Simulation summary

1. amorphous indium gallium oxide with an atomic In:Ga ratio of 3:1, In atom (bonded to 5 O at 2.04 to 2.13 Å), defect-free, quenched sample 1: HSE06 on r²SCAN geometries (remark: such values missed their lab check, which had only other elements; a learned potential made the glass) nuclear quadrupole interaction constant C_Q(¹¹⁵In) 279 MHz
2. near-interface V_O at the 4H-SiC(11-20)/SiO$_2$ interface, 4.0 Å into the amorphous SiO2 from interface 2, at a site bonded to 2 Si: HISS (remark: one site in one model; shallow levels aren't counted) lowest-formation-energy charge state with the Fermi level at the valence band edge of 4H-SiC 2 e, equilibrium charge state at E$_F$ = E$_C$ in 4H-SiC 0.00 e
3. diamond cubic silicon [No. 227], defect pair of a fluorine interstitial and a fluorine interstitial, in its lowest form at each charge: DD-r²SCAN relaxation volume in charge state 0 14.6 Å^3, biaxial strain coefficient of the defect formation energy ((001) plane, tensile positive), lowest value over all orientations, charge state 0 -243 meV/%, biaxial strain coefficient of the defect formation energy ((001) plane, tensile positive), highest value over all orientations, charge state 0 -49 meV/%, strain derivative of the defect formation energy for uniaxial stress along [110] (tensile strain positive), charge state 0, minimum over defect orientations -232 meV/%, strain derivative of the defect formation energy for uniaxial stress along [110] (tensile strain positive), charge state 0, maximum over defect orientations 5 meV/%
4. a-In–Ga–Zn–O with cation ratio In:Ga:Zn = 1:1:2, O atom (bonded to 1 In, 1 Ga and 1 Zn; 2.97 Å from the defect) at interstitial H (charge -1; as H on metal; nearest metals In at 1.8 Å, In at 1.9 Å, Zn at 2.2 Å, Zn at 2.9 Å and Zn at 3.2 Å): DFT-r2SCAN (remark: such values missed their lab check; a learned potential made the glass; usually not the lowest form at this charge; includes a lasting rearrangement of the glass; the sign means little, as η is near 1) nuclear quadrupole coupling constant C_Q of ¹⁷O 3.57 MHz, asymmetry parameter η of the electric field gradient tensor 0.94
5. initially pristine wurtzite ZnO(10-10) with HCl adsorbed at 1.5 nm⁻², 1.34 nm² cell: r²SCAN+rVV10 mean Bader charge of added Cl bonded to 1 Zn -0.65 e, mean length of the Cl-Zn bonds formed by added Cl with Zn coordination number 1 2.185 Å
6. Mg + Xe system (two neutral atoms in free space), lowest electronic state found: scalar-relativistic r²SCAN E(HOMO) at a distance of 0.2 Å -3.30 eV, E(HOMO) at a distance of 0.25 Å -4.08 eV, E(HOMO) at a distance of 0.3 Å -4.46 eV, E(HOMO) at a distance of 0.35 Å -1.17 eV, E(HOMO) at a distance of 0.4 Å -1.81 eV, E(HOMO) at a distance of 0.45 Å -2.67 eV
7. diamond-cubic germanium [No. 227], chlorine interstitial: DFT-HSE06 (remark: a lower state may be missing; this method missed its lab check) highest thermodynamically stable charge state 1 e, minimum stable charge state 0.00 e
8. gas-phase reaction Rh(acac)3 + H2O → Rh(OH)(acac)2 + Hacac, acac: acetylacetonato: transition-state theory on ωB97M-V//PBE0-D3(BJ) (remark: not checked against measurements; the saddle lies below the separated products; a lower saddle may have been missed; the barrier from the reactants' complex may be much higher) log10(k′/s⁻¹), with k′ the pseudo-first-order rate constant at 100 Pa co-reactant and 200 °C -8.3, log10(k′/s⁻¹), with k′ the pseudo-first-order rate constant at 100 Pa co-reactant and 300 °C -6.3, log10(k′/s⁻¹), with k′ the pseudo-first-order rate constant at 100 Pa co-reactant and 400 °C -4.9
9. cubic ZrZn [No. 221]: RPBE//rev-vdW-DF2 (remark: not checked against measurements) Gibbs formation energy at 200 °C, harmonic phonons -0.249 eV atom⁻¹, Gibbs formation energy at 300 °C, harmonic phonons -0.244 eV atom⁻¹, Gibbs formation energy at 400 °C, harmonic phonons -0.239 eV atom⁻¹
10. cubic aluminum arsenide (AlAs) [No. 216], nitrogen replacing arsenic at the intrinsic stacking fault on the (111) plane, charge 0: DFT-r2SCAN Bader charge on N at the site closest to the fault plane -2.46 e, d$_{NN}$(N), site closest to fault plane 2.026 Å, nitrogen Bader net charge away from the fault (bulk-like site) -2.46 e, N nearest-neighbour distance far from the fault plane 2.023 Å, relaxation volume Ω$_{rel}$ in the bulk-like region distant from the fault -34.4 Å^3
11. outward hopping of B at the Si termination of TaSi$_2$(10-12), 1.0 B atoms/nm², from its most stable site up to 2.15 Å deep to that on the surface: rev-vdW-DF2 + harmonic transition-state theory (remark: not checked against measurements) decadic logarithm of the 200 °C rate coefficient in s⁻¹ 2.8, decadic logarithm of the 300 °C rate coefficient in s⁻¹ 4.6, decadic logarithm of the 400 °C rate coefficient in s⁻¹ 5.8
12. cubic tantalum metal (Ta) [No. 229], chlorine interstitial, under 1 bar each of HCl and H2, if no compound forms: DFT-r2SCAN (remark: not checked against measurements) common logarithm of the equilibrium Cl-to-host atom ratio in solid solution at 100 °C -38.0, common logarithm of the equilibrium Cl-to-host atom ratio in solid solution at 400 °C -23.3, common logarithm of the equilibrium Cl-to-host atom ratio in solid solution at 800 °C -16.4
13. clean tungsten (110) surface, ordered monolayer of the alkyne C20H38 (R-C≡CH → RCC* + ½ H2, R = octadecyl), 3.54 molecules per nm², 1 per cell: rev-vdW-DF2 (remark: this kind of calculation missed its lab check; such tilts were far too large) chain tilt with respect to the substrate normal 50 degrees
14. the gas-phase dissociative ionization e⁻ + mmp → CH3OCH2C(CH3)2 + O⁺ + 2 e⁻, parent molecule: 1-methoxy-2-methyl-2-propoxyl radical: PBE0-D3(BJ)//ωB97X-D3(BJ) (remark: not checked against measurements) 0 K thermochemical limit for the reaction 17.75 eV
15. GaN(10-10), with one NH2 on each top Ga and one H on each top N, reaction N-H* + HfCl4 → N-HfCl3* + HCl (first ligand exchange), 0.99 nm² cell: ωB97M-V//r²SCAN+rVV10 (remark: r2SCAN+rVV10 missed its lab check on barriers; a higher saddle may lie on the way) E$_a$ from the adsorbed state 1.05 eV, transition state energy with respect to the isolated reactants -1.56 eV, reverse reaction barrier relative to the adsorbed product state 0.44 eV, energetic span δE, max(E$_j$ − E$_i$) with state j after state i, desorption included 2.23 eV
16. 180° wall with an (100) wall plane in the polar o-phase (Pca2_1) of ZrO$_2$, with the tetragonal pattern kept and the polar layers in register, strained across the polar axis by -1.5% along a and 0% along b: r²SCAN+rVV10 mean bond length d$_{av}$ of Zr away from the domain wall 2.153 Å, mean bond length of Zr at the wall 2.150 Å, mean bond length of Zr at the moving wall's transition state 2.158 Å
17. a-In–Ga–Zn–O with cation ratio In:Ga:Zn = 4:2:3, Zn atom (bonded to 4 O at 1.90 to 2.02 Å), defect-free, quenched sample 5: HSE06 on r²SCAN geometries (remark: such values missed their lab check; a learned potential made the glass) ⁶⁷Zn C_Q -15.8 MHz
18. clean ruthenium (0001) surface, ordered monolayer of the alcohol C4H10O (R-OH → RO* + ½ H2, R = butyl), 4.54 molecules per nm², 2 per cell: r²SCAN+rVV10 on rev-vdW-DF2 geometries (remark: not checked against measurements) SAM formation energy per molecule vs the unfunctionalized surface and gas-phase precursor (negative if exothermic) -1.11 eV, work function Φ of the uncoated substrate 5.16 eV
19. WF$_3$_ads → WF$_2$_ads + F_ads on silicon-terminated tetragonal WSi$_2$(112): harmonic transition-state theory on optB88-vdW//rev-vdW-DF2 (remark: the same calculation in rev-vdW-DF2 missed its lab check on barriers; further bonds break past the saddle) log10 of the forward rate coefficient in s⁻¹ at 200 °C 12.6, log10 of the forward rate coefficient in s⁻¹ at 300 °C 12.6, log10 of the forward rate coefficient in s⁻¹ at 400 °C 12.7, lg(k$_{rev}$/s⁻¹) at 300 °C, site-normalised, unit coverages 0.0
20. clean C(100)-(2×1) surface of diamond, with symmetric dimers, after uptake of 23.7 F atoms/nm², reaction F(g) → F(surface), 1.01 nm² cell: rev-vdW-DF2//r²SCAN+rVV10 (remark: r2SCAN+rVV10 missed its lab check on metals; a rebuilt layer, which a real surface needn't reach; r2SCAN+rVV10's magnetism here may be an artefact) mean differential reaction energy over the range from zero to this coverage -4.10 eV
21. wurtzite GaN co-doped with Mg (16.7% of cation sites) and Nb (8.33% of cation sites), stress-free, one quasi-random Ga36Mg8Nb4N48 cell: DFT-PBEsol (remark: not checked against measurements) kt² 3.3 %
22. gaseous CHF2CH2, name: 2,2-difluoroethyl radical: r²SCAN-D4//ωB97X-D3(BJ) (remark: not checked against measurements) IP_vert 10.39 eV, adiabatic IP (cation undergoes rearrangement) 7.59 eV, vertical electron affinity 0.55 eV, adiabatic electron affinity (anion is a weakly bound complex of fragments) 1.65 eV, anion VDE (anion is a weakly bound complex of fragments) 3.98 eV
23. alpha-aluminium oxide [No. 167], hafnium incorporated on the aluminum sublattice: DFT-HSE06 (remark: spin-orbit coupling matters here, and is left out; less sure for a partly filled d or f shell; a charge may not be stable; the host's gap may be too narrow; this method missed its lab check) transition level ε(1-/3-) measured from the VBM 7.93 eV, transition level ε(1-/3-) measured down from the CBM 0.18 eV
24. gaseous CuI2, name: copper diiodide: PBE0-D3(BJ)//ωB97X-D3(BJ) (remark: not checked against measurements; the double hybrid and the other functionals disagree) adiabatic electron affinity 3.83 eV